Calculated properties

formula	space group	functional	electron band mass [m0]
MgZn3O4	Amm2	DFT-PBEsol	0.22